ordered Ta0.75Nb0.25C [Cmmm] by LAK (remark: doubtful: it includes the strain energy of another functional's geometry) -> formation energy per atom -0.63 eV/atom